Relaxed structures from a DFT study of the aqueous cleavage of the Si-O bond of Si(OSiH3)3-OSiH3 (a cluster model of SiO2) by F⁻ with NH4⁺; 3 further explicit waters, its parts already together

They can include metastable forms and fragments. Learned potentials proposed many of the starting structures.

The reactants' complex (1 F, 22 H, 1 N, 7 O and 5 Si atoms, singlet), relaxed in B3LYP-D4 in a continuum of water:
36
pbc="F F F"
Si 1.203 -0.176 2.98
O 0.941 -0.237 1.338
Si 0.075 -1.11 0.279
O 0.912 -1.265 -1.104
Si 1.915 -2.366 -1.847
O -1.304 -0.312 -0.035
Si -2.582 -0.301 -1.097
O -0.222 -2.57 0.897
Si -1.228 -3.694 1.568
F -0.152 3.686 0.378
N 1.951 2.24 -0.16
O -1.094 3.04 -1.954
O -1.543 2.013 1.848
O 0.895 1.283 -2.649
H 1.652 1.196 3.297
H 2.255 -1.156 3.335
H -0.052 -0.503 3.694
H 1.138 -3.575 -2.201
H 2.44 -1.71 -3.063
H 3.019 -2.723 -0.927
H -3.439 -1.479 -0.833
H -3.334 0.949 -0.862
H -2.068 -0.349 -2.484
H -1.14 -4.936 0.768
H -2.616 -3.178 1.563
H -0.785 -3.951 2.957
H 1.146 2.883 0.12
H 1.775 1.919 -1.135
H 1.954 1.416 0.454
H 2.851 2.723 -0.098
H -0.798 3.317 -1.041
H -2.041 2.857 -1.878
H -1.517 1.202 1.315
H -1.017 2.664 1.313
H 0.732 0.396 -2.286
H 0.08 1.807 -2.451

The products' complex (1 F, 22 H, 1 N, 7 O and 5 Si atoms, singlet), relaxed in B3LYP-D4 in a continuum of water:
36
pbc="F F F"
Si -1.374 2.725 2.992
O -0.467 1.524 2.358
Si -0.113 1.055 0.727
O -1.218 2.137 0.103
Si -1.718 2.566 -1.403
O -0.584 -0.538 0.991
Si -1.573 -1.161 2.163
O 3.192 -0.136 -0.496
Si 3.023 -0.115 -2.145
F 0.296 0.578 -0.926
N -1.022 -1.623 -1.939
O 1.701 -2.234 0.684
O 0.668 -3.762 -1.31
O 1.523 1.427 0.879
H -0.928 4.069 2.535
H -2.818 2.581 2.674
H -1.225 2.67 4.469
H -0.613 3.148 -2.204
H -2.297 1.412 -2.135
H -2.773 3.595 -1.229
H -2.818 -0.368 2.297
H -0.89 -1.25 3.475
H -1.92 -2.532 1.716
H 4.326 -0.559 -2.699
H 2.718 1.25 -2.639
H 1.977 -1.057 -2.61
H 0.911 -1.666 0.795
H 1.111 -3.288 -0.558
H -1.147 -1.534 -2.952
H -1.942 -1.698 -1.494
H -0.53 -0.784 -1.57
H 2.364 -1.624 0.297
H 0.242 -4.535 -0.908
H 2.603 0.48 0.022
H 1.768 1.727 1.766
H -0.453 -2.48 -1.726

An intermediate (1 F, 22 H, 1 N, 7 O and 5 Si atoms, singlet), relaxed in B3LYP-D4 in a continuum of water:
36
pbc="F F F"
Si -1.252 3.782 -0.206
O -1.045 2.199 -0.602
Si -0.058 0.966 -0.069
O 1.456 0.724 -0.759
Si 1.885 0.063 -2.215
O -0.52 -0.018 1.21
Si -0.229 0.096 2.836
O -0.798 -0.149 -1.213
Si -2.043 0.081 -2.258
F 0.687 2.054 1.068
N -0.123 -2.713 -0.338
O 2.129 -2.418 1.293
O -2.941 -1.465 0.951
O 3.372 0.036 1.119
H -0.019 4.571 -0.447
H -1.668 3.94 1.209
H -2.331 4.303 -1.081
H 1.697 -1.406 -2.236
H 3.33 0.353 -2.381
H 1.136 0.68 -3.333
H -0.917 1.271 3.424
H 1.216 0.156 3.148
H -0.796 -1.135 3.437
H -1.719 1.073 -3.313
H -3.293 0.499 -1.577
H -2.289 -1.229 -2.916
H -2.115 -0.938 0.953
H 0.07 -3.358 -1.111
H -0.879 -3.098 0.237
H 0.738 -2.6 0.251
H 2.805 -3.097 1.145
H 2.612 -1.556 1.244
H -3.64 -0.82 0.771
H -0.42 -1.783 -0.716
H 2.722 0.449 0.508
H 3.238 0.489 1.966
